DFT results

Formula, Space group, System, Theory, Valence band maximum below the vacuum level [eV]
TiS2, "I-42d, #122", "(110) surface plane, film 5.7 angstroms in thickness", PBE, 6.42
CdHgS2, -, "film, in (11-20) orientation,, approx. thickness 8 Å, Te instead of the outermost S", revPBE, 5.30